compound; symmetry; theory; E_form [eV per atom]
AlIn4As5; Cm; DFT (PBEsol); -0.24
Pd7Ge3Si; P-6m2; DFT (r2SCAN); -0.36
NiK3O2; P4_2/mnm; mBEEF; -1.20
Al2CrZr3C2; P3m1; DFT (PBEsol); -0.51